Within r²SCAN+rVV10, a single Fe adatom on bare CoSi2(111), ending in a Si-Co-Si trilayer (remark: this method missed its lab check on metal adatoms) is found to have an adsorption energy from the free atom (negative if bound) of -5.553 eV. Within PBEsol, Cl₁ on bare wurtzite ZnO(101̄0) (remark: not checked against measurements) is found to have an adsorption energy from the free atom (negative if bound) of -2.136 eV. Within PBEsol, one adsorbed Mn atom on an Re(0001) substrate (remark: the same calculation in r2SCAN+rVV10 missed its lab check on metal adatoms) is found to have an adsorption energy from the free atom (negative if bound) of -3.754 eV. a single Ta adatom on W(110) with both in-plane lattice constants reduced by 1.5% was studied in RPBE (remark: the same calculation in r2SCAN+rVV10 missed its lab check on metal adatoms), where its adsorption energy from the free atom (negative if bound) equals -6.686 eV. a single W adatom on a coherently strained Cu bilayer on a substrate of Rh(111) was studied in RPBE (remark: the same calculation in r2SCAN+rVV10 missed its lab check on metal adatoms; the adatom is metastable, as it's lower once it enters or rearranges the surface; it's partly embedded in the top layer; the program warned about an electronic state; functionals disagree on its spin; the added element's arrangement is assumed), where its adsorption energy from the free atom (negative if bound) equals -2.722 eV. a single Ru adatom on monolayer MoTe2 was studied in HSE06+D3(BJ)//r²SCAN+rVV10 (remark: the same calculation in r2SCAN+rVV10 missed its lab check on metal adatoms; the adatom is metastable, as it's lower once it enters or rearranges the surface), where its adsorption energy from the free atom (negative if bound) equals -2.664 eV. a single W atom adsorbed on the Pt(111) surface at a biaxial tensile strain of 3% was studied in r²SCAN+rVV10 (remark: this method missed its lab check on metal adatoms; the adatom is metastable, as it's lower once it enters or rearranges the surface; the slab's magnetism may be an artefact), where its adsorption energy from the free atom (negative if bound) equals -6.978 eV. one Cr adatom on 4H-polytype SiC(0001) with every top Si capped by one H was studied in rev-vdW-DF2 (remark: the same calculation in r2SCAN+rVV10 missed its lab check on metal adatoms), where its adsorption energy from the free atom (negative if bound) equals -0.379 eV. Within HSE06+D3(BJ)//r²SCAN+rVV10, a lone silicon adatom on monolayer WSe₂ (remark: not checked against measurements) is found to have an adsorption energy from the free atom (negative if bound) of -1.382 eV. Within r²SCAN+rVV10, one adsorbed H atom on an Pd(100) substrate (remark: not checked against measurements; the slab's magnetism may be an artefact) is found to have an adsorption energy from the free atom (negative if bound) of -2.901 eV. a single Co adatom on a coherently strained Nb bilayer on a substrate of Mo(110) was studied in RPBE (remark: the same calculation in r2SCAN+rVV10 missed its lab check on metal adatoms; functionals disagree on its spin; the added element's arrangement is assumed), where its adsorption energy from the free atom (negative if bound) equals -3.760 eV. a single Sn adatom on bare AlN(10-10) was studied in HSE06+D3(BJ)//r²SCAN+rVV10 (remark: the same calculation in r2SCAN+rVV10 missed its lab check on metal adatoms), where its adsorption energy from the free atom (negative if bound) equals -2.915 eV.